According to MACE-MPA-0 (machine-learned potential), Nb₃VC₂N₂ (P3m1) has an energy of formation of -0.5 eV per atom.